Calculated properties

- MoAl2 (space group P4/mmm): r²SCAN+SOC cell volume per atom 19.0 Å^3/atom
- Ga<sub>3</sub>InS<sub>2</sub>Se<sub>4</sub> (space group P1): DFT-PBEsol cell volume per atom 24.6 Å^3/atom
- Pb<sub>2</sub>HgICl<sub>3</sub> (space group Cm): vdW-DF2 cell volume per atom 39.2 Å^3/atom
- Cd<sub>2</sub>MgTe<sub>3</sub> (space group Pm): PBEsol+D3(BJ) cell volume per atom 33.3 Å^3/atom